optB88-vdW//r2SCAN+rVV10 predicts that the reaction Ru(dmpd)* + H2 → RuH* + Hdmpd on hydroxylated monoclinic ZrO2(-111), with 4.5 bridging OH per nm², carrying the product of O-H* + Ru(dmpd)2 → O-Ru(dmpd)* + Hdmpd (in-plane cell area 1.33 nm²) (remark: not checked against measurements; a structure isn't fully relaxed; the precursor's own reaction is doubtful) has a ΔEr for non-interacting reactants going to non-interacting products of 3.27 eV and an energy required to desorb the gaseous product of 3.04 eV.

HSE06-D3(BJ)//r2SCAN+rVV10 gives the reaction O-H* + Ru(EtCp)2 → O-Ru(EtCp)* + EtCpH (Ru(EtCp)2 = bis(ethylcyclopentadienyl)ruthenium) at a full inhibitor layer of (dimethylamino)dimethyl(octyl)silane (bound by SiMe2(nOct)(NMe2) + H* → SiC10H23* + C2H7N; 2.8 per nm²), less one molecule per cell, on amorphous SiO2 with 4.1 OH per nm² (1.45 nm² cell) (remark: not checked against measurements; one patch of a glass that a learned potential made; the reference layer relaxed to a lower form; the slab has a lower form) a ΔEr for forming the adsorbed products from the non-interacting reactants of 1.19 eV.

rev-vdW-DF2//r2SCAN+rVV10 gives the reaction O-[C5H10F3Si]* + Hf(NMe2)4 → O-Hf(NMe2)3* + [C5H10F3Si]NMe2 (Hf(NMe2)4 = tetrakis(dimethylamido)hafnium) at a full inhibitor layer of (dimethylamino)dimethyl(3,3,3-trifluoropropyl)silane (bound by SiMe2(C2H4CF3)(NMe2) + H* → SiC5H10F3* + C2H7N; 1.7 per nm²), less one molecule per cell, on amorphous HfO2 with 6.7 OH per nm² (1.19 nm² cell) (remark: not checked against measurements; one patch of a glass that a learned potential made) a ΔEr for forming the adsorbed products from the non-interacting reactants of -1.14 eV.

optB88-vdW//r2SCAN+rVV10 predicts that the reaction Co(iPr-amd)2 → C16H33CoN4* + H* (by C-H scission, with the H going to the surface's N; Co(iPr-amd)2 = bis(N,N'-diisopropylacetamidinato)cobalt) on bare TiN(100) (1.78 nm² cell) (remark: not checked against measurements) has a ΔEr for forming the adsorbed products from the non-interacting reactants of -2.10 eV.

r2SCAN+rVV10 gives the reaction Hf(OiPr)4 → C12H27HfO4* + H* (by C-H scission, with the H going to the surface's N; Hf(OiPr)4 = tetraisopropoxohafnium) on bare TaN(100), cubic phase, distorted (in-plane cell area 1.54 nm²) (remark: not checked against measurements; a structure isn't fully relaxed; the ideal slab's distortion is peculiar to this cell) a ΔEr for forming the adsorbed products from the non-interacting reactants of -4.01 eV.

optB88-vdW//r2SCAN+rVV10 predicts that the reaction O-H* + HfCl4 → O-HfCl3* + HCl at a full inhibitor layer of (dimethylamino)trimethylsilane (bound by SiMe3(NMe2) + H* → SiC3H9* + C2H7N; 2.3 per nm²) on hydroxylated rutile SnO₂(110) surface, terminal OH density 4.7 nm⁻² and bridging OH density 4.7 nm⁻² (in-plane cell area 1.29 nm²) (remark: not checked against measurements; sensitive to the slab's thickness) has a ΔEr for non-interacting reactants going to non-interacting products of 0.29 eV.

optB88-vdW//r2SCAN+rVV10 gives the reaction Hf(NMe2)4 → C8H23HfN4* + H* (by C-H scission; Hf(NMe2)4 = tetrakis(dimethylamido)hafnium) at a full inhibitor layer of butylsilane (bound by SiH3(nBu) → SiC4H11* + ½ H2; 4.7 per nm²) on clean W(110) surface (in-plane cell area 1.48 nm²) (remark: not checked against measurements; a product has no bond to the surface, and might desorb) a ΔEr for forming the adsorbed products from the non-interacting reactants of 0.87 eV.

optB88-vdW//r2SCAN+rVV10 gives the reaction C4H10O3P* + H2 → BuPO3H2 + H* at a full inhibitor layer of butylphosphonic acid (bound by BuPO3H2 + OH* → PC4H10O3* + H2O; 3.4 per nm²) on a-MoO₃ with 4.1 OH/nm² (Mo native oxide model) (in-plane cell area 1.46 nm²) (remark: r2SCAN+rVV10 missed its lab check on layers' densities and losses; one patch of a glass that a learned potential made; the reference surface relaxed to a lower form) a ΔEr for non-interacting reactants going to non-interacting products of 2.20 eV.

r2SCAN+rVV10 predicts that the reaction [C4H9S]* + AlH3(NMe3) → H* + [C4H9S]AlH2(NMe3) (AlH3(NMe3) = trihydrido(trimethylamine)aluminium) at a full inhibitor layer of butanethiol (bound by BuSH → C4H9S* + ½ H2; 5.7 per nm²) on clean Ru(0001) surface (in-plane cell area 1.57 nm²) (remark: not checked against measurements; other bonds change too) has a ΔEr for forming the adsorbed products from the non-interacting reactants of 0.73 eV and a ΔEr for non-interacting reactants going to non-interacting products of 0.90 eV.

optB88-vdW//r2SCAN+rVV10 predicts that the reaction Hf(NMe2)4 → C8H23HfN4* + H* (by C-H scission, on the surface's metal atoms; Hf(NMe2)4 = tetrakis(dimethylamido)hafnium) at a full inhibitor layer of butanethiol (bound by BuSH → C4H9S* + ½ H2; 5.0 per nm²), less one molecule per cell, on Mo(110), with half a layer of O in threefold hollows (2×1) (1.82 nm² cell) (remark: not checked against measurements; a product has no bond to the surface, and might desorb; the inhibitors move aside, over an unknown barrier; the reference layer relaxed to a lower form) has a ΔEr for forming the adsorbed products from the non-interacting reactants of 0.21 eV.

r2SCAN+rVV10 predicts that the reaction Ru(acac)3 → Ru(acac)2* + acac* (Ru(acac)3 = tris(acetylacetonato)ruthenium) on clean Cu(111) surface (in-plane cell area 1.48 nm²) (remark: not checked against measurements) has a ΔEr for forming the adsorbed products from the non-interacting reactants of -1.62 eV.

RPBE//r2SCAN+rVV10 predicts that the reaction Ru(tmm)(CO)3 → C7H5O3Ru* + H* (by C-H scission; Ru(tmm)(CO)3 = tricarbonyl(trimethylenemethane)ruthenium) on clean NiAl(110) surface (in-plane cell area 0.92 nm²) (remark: not checked against measurements) has an E(adsorbed products) − E(separated reactants), with the surface annealed of 1.40 eV.

rev-vdW-DF2//r2SCAN+rVV10 predicts that the reaction N-H* + MoOCl4 → N-MoOCl3* + HCl on (2×1)-reconstructed Si(100) with each dimer capped by one NH₂ and one H (NH₂ groups all on the same side of the row) (in-plane cell area 1.18 nm²) (remark: not checked against measurements; the adsorbed by-product has given its proton to another atom) has a ΔEr for forming the adsorbed products from the non-interacting reactants of -1.52 eV and an energy required to desorb the gaseous product of 1.17 eV.

optB88-vdW//r2SCAN+rVV10 gives the reaction O-H* + MoCl5 → O-MoCl4* + HCl at a full inhibitor layer of benzoic acid (bound by PhCOOH + OH* → C7H5O2* + H2O; 4.5 per nm²), less one molecule per cell, on amorphous Al₂O₃ surface with an OH density of 7.2 nm⁻² (in-plane cell area 1.11 nm²) (remark: not checked against measurements; one patch of a glass that a learned potential made; other bonds change too; the slab has a lower form) a ΔEr for forming the adsorbed products from the non-interacting reactants of -1.19 eV and a ΔEr for non-interacting reactants going to non-interacting products of -1.11 eV.

r2SCAN+rVV10 gives the reaction F* + Hf(MeCp)2Me(OMe) → OMe* + Hf(MeCp)2MeF (Hf(MeCp)2Me(OMe) = methoxo(methyl)bis(methylcyclopentadienyl)hafnium) on amorphous Si3N4 with 4.3 F and 4.3 NH per nm² (1.16 nm² cell) (remark: not checked against measurements; its edge-sharing tetrahedra may be unusually reactive; one patch of a glass that a learned potential made; the slab has a lower form) a ΔEr for forming the adsorbed products from the non-interacting reactants of -1.16 eV, a ΔEr for non-interacting reactants going to non-interacting products of -0.28 eV and an energy required to desorb the gaseous product of 0.87 eV.

HSE06-D3(BJ)//r2SCAN+rVV10 gives the reaction Ru(tmm)(CO)3 → Ru(tmm)(CO)2* + CO (Ru(tmm)(CO)3 = tricarbonyl(trimethylenemethane)ruthenium) at a full inhibitor layer of (dimethylamino)trimethylsilane (bound by SiMe3(NMe2) + H* → SiC3H9* + C2H7N; 3.3 per nm²), less one molecule per cell, on Si₀.₅Ge₀.₅(100) with Si–Ge dimers each carrying OH on the Si and H on the Ge, the OH alternating sides along the row (in-plane cell area 1.22 nm²) (remark: not checked against measurements; one random arrangement of the alloy) a ΔEr for non-interacting reactants going to non-interacting products of 0.91 eV.

RPBE//r2SCAN+rVV10 gives the reaction C5H7O2* + H2O → Hacac + OH* at a full inhibitor layer of acetylacetone (enol) (bound by Hacac → C5H7O2* + ½ H2; 2.7 per nm²) on clean Co(0001) surface (in-plane cell area 1.47 nm²) (remark: r2SCAN+rVV10 missed its lab check on layers' densities and losses) a ΔEr for forming the adsorbed products from the non-interacting reactants of 1.08 eV, a ΔEr for non-interacting reactants going to non-interacting products of -1.05 eV and an energy required to desorb the gaseous product of -2.13 eV.

RPBE//r2SCAN+rVV10 gives the reaction MoF6 → MoF4* + F* + F* (in which further bonds part too) on bare Ta(110) (1.23 nm² cell) (remark: not checked against measurements; other bonds change too) a ΔEr for forming the adsorbed products from the non-interacting reactants of -5.44 eV.